We ran r2SCAN on SrZn2P2 (P-3m1) and found that its hole mass (harmonic mean over directions) is 0.239 m_e.